Crystal & Space group & Case & Method & Remark & Result \\
\hline
a-In–Ga–Zn–O with cation ratio In:Ga:Zn = 2:1:2 & - & O atom (neighbours Zn at 1.96 Å (which has 4 O), Zn at 2.06 Å (5 O), In at 2.11 Å (4 O), In at 2.17 Å (6 O)), quenched sample no. 1, free of defects & r2SCAN ΔSCF & not checked against measurements; a learned potential made the glass & core-level O 1s binding-energy shift (relative to its element's mean in the defect-free film) 0.31 eV \\
a-In–Ga–Zn–O with cation ratio In:Ga:Zn = 5:1:6 & - & O atom (neighbours In at 2.07 Å (which has 5 O), In at 2.07 Å (5 O), In at 2.12 Å (5 O); 2.74 Å from the defect) at an O vacancy (charge +2; the missing O was bonded to 1 In, 1 Ga and 1 Zn; nearest metals Zn at 2.4 Å, Ga at 2.7 Å, In at 2.8 Å, Zn at 3.2 Å and Zn at 3.3 Å) & LAK ΔSCF on r2SCAN geometries & not checked against measurements; a learned potential made the glass; without the cell's charged background, about 0.2 eV higher per unit of positive charge & core-level O 1s binding-energy shift (relative to its element's mean in the defect-free film) -0.06 eV \\
low-density amorphous InGaZnO4 (5.24 g/cm³) & - & O atom (neighbours Ga at 1.83 Å (which has 4 O), Zn at 2.03 Å (4 O), Zn at 2.03 Å (4 O), Zn at 2.22 Å (3 O); 2.85 Å from the defect) at interstitial H (charge -1; as H on metal; nearest metals Zn at 1.6 Å, Zn at 2.6 Å, Ga at 2.7 Å, Zn at 3.1 Å and In at 3.1 Å) & r2SCAN ΔSCF & not checked against measurements; a learned potential made the glass; usually not the lowest form at this charge; without the cell's charged background, about 0.2 eV higher per unit of positive charge & core-level O 1s binding-energy shift (relative to its element's mean in the defect-free film) 0.21 eV \\
a-In–Ga–Zn–O with cation ratio In:Ga:Zn = 5:1:3 & - & O atom (neighbours Ga at 1.83 Å (which has 4 O), In at 2.03 Å (5 O), In at 2.15 Å (6 O)), quenched sample no. 3, free of defects & LAK ΔSCF on r2SCAN geometries & not checked against measurements; a learned potential made the glass & core-level O 1s binding-energy shift (relative to its element's mean in the defect-free film) -0.15 eV \\
amorphous Ga-Zn oxide (Ga:Zn = 1:1) & - & O atom (of a hydroxyl; neighbours Zn at 1.95 Å (which has 3 O), Zn at 1.98 Å (4 O), Zn at 2.26 Å (5 O); H at 0.975 Å; 0.98 Å from the defect) at an O vacancy holding two H (charge +2; as one H on metal and a hydroxyl; the missing O was bonded to 2 Ga and 1 Zn; nearest metals Ga at 1.7 Å, Ga at 2.1 Å, Zn at 2.2 Å, Zn at 3.3 Å and Zn at 3.5 Å) & r2SCAN ΔSCF & a learned potential made the glass; without the cell's charged background, about 0.2 eV higher per unit of positive charge & core-level O 1s binding-energy shift (relative to its element's mean in the defect-free film) 1.26 eV \\
a-In–Ga–Zn–O with cation ratio In:Ga:Zn = 2:1:3 & - & O atom (neighbours Ga at 1.88 Å (which has 4 O), Zn at 1.98 Å (4 O), Zn at 2.12 Å (3 O), In at 2.29 Å (6 O); 2.55 Å from the defect) at an O vacancy holding two H (charge 0; as two H on metals; the missing O was bonded to 1 In, 1 Ga and 2 Zn; nearest metals Ga at 1.9 Å, Zn at 2.1 Å, Zn at 2.1 Å, In at 2.4 Å and Zn at 3.3 Å) & r2SCAN ΔSCF & not checked against measurements; a learned potential made the glass & core-level O 1s binding-energy shift (relative to its element's mean in the defect-free film) 0.36 eV \\
amorphous In2O3 (a-In2O3) & - & O atom (of a hydroxyl; neighbours In at 2.18 Å (which has 5 O), In at 2.19 Å (5 O), In at 2.29 Å (7 O); H at 1.001 Å; 1.0 Å from the defect) at interstitial H (charge +1; as a hydroxyl; nearest metals In at 2.5 Å, In at 2.5 Å, In at 2.7 Å, In at 2.8 Å and In at 2.9 Å) & HSE06 ΔSCF on r2SCAN geometries & a learned potential made the glass; without the cell's charged background, about 0.2 eV higher per unit of positive charge & core-level O 1s binding-energy shift (relative to its element's mean in the defect-free film) 1.43 eV \\
(0001) face of ruthenium with 25% of its hcp hollows filled by oxygen in a 2×2 superstructure & - & O atom (in C9H9O3Ru; bonded to C, and to Ru of the surface; one of 2 alike) of the adsorbed product of the step Ru(dmbd)(CO)3 → C9H9O3Ru* + H* (Ru(dmbd)(CO)3 dissociates at a C-H bond of one of the diene's methyls; dmbd = 2,3-dimethylbutadiene), surface coverage 0.99 nm⁻² & RPBE ΔSCF on r2SCAN+rVV10 geometries & not checked against measurements; the product may have lower forms & core-level O 1s binding-energy shift (relative to O bonded to C in gaseous Ru(dmbd)(CO)3, after adding the adsorbate-free surface's work function) -2.98 eV \\
β-gallium oxide & C2/m & N–vacancy defect pair (N_{O}–V_{O}), charge -1, on the O site with 3 Ga at 1.84 to 1.94 Å and the O site with 4 Ga at 1.87 to 2.07 Å, atom: O with 4 Ga at 1.85 to 2.14 Å, 2.7 Å from the defect & HSE06 ΔSCF on r2SCAN geometries & such values missed their lab check & core-level O 1s binding-energy shift (relative to the same site in the perfect crystal) -0.65 eV; core-level O 1s binding-energy shift (relative to the mean over O's sites in the perfect crystal) -0.55 eV \\
amorphous In-Ga-Zn oxide (In:Ga:Zn = 2:1:1) & - & O atom (of a hydroxyl; neighbours Ga at 1.98 Å (which has 5 O), In at 2.32 Å (5 O), In at 2.34 Å (5 O); H at 0.986 Å; 0.99 Å from the defect) at interstitial H (charge +1; as a hydroxyl; nearest metals Ga at 2.4 Å, In at 2.7 Å, In at 2.8 Å, Ga at 2.9 Å and Zn at 3.0 Å) & LAK ΔSCF on r2SCAN geometries & a learned potential made the glass; without the cell's charged background, about 0.2 eV higher per unit of positive charge & core-level O 1s binding-energy shift (relative to its element's mean in the defect-free film) 1.54 eV \\
dimer-reconstructed Si0.5Ge0.5(100) bearing OH on Si and H on Ge in all dimers, in an alternating left-right pattern along the row & - & O atom (in C5H8O2; bonded to H and C; donating an H bond to O) of reacted acetylacetone (enol) (inserted into a surface Ge-Si bond), surface coverage 0.82 nm⁻² & r2SCAN ΔSCF on r2SCAN+rVV10 geometries & not checked against measurements; one random arrangement of the alloy; other products may be lower & core-level O 1s binding-energy shift (relative to O bonded to H and C in gaseous Hacac) -1.35 eV; initial-state part of the O 1s shift (relative to O bonded to H and C in gaseous Hacac) -0.09 eV; final-state (screening) part of the O 1s shift (relative to O bonded to H and C in gaseous Hacac) -1.26 eV \\
atomistic model 2 of SiO2 on the (001) surface of silicon & - & O atom (bonded to 2 Si at 1.62 to 1.64 Å with an angle of 139°; 3.2 Å from the defect's centre; 1.6 Å into the amorphous SiO2 from the interface) at a Si dangling bond (backed by three Si, a centre of the Pb family) (charge -1; 1.2 Å into the Si from the interface) in a stack & r2SCAN ΔSCF on HSE06 geometries & atoms' shifts narrowly missed their lab check; one small model of the interface & core-level O 1s binding-energy shift (relative to the mean line inside the amorphous SiO2 without the defect) -1.38 eV \\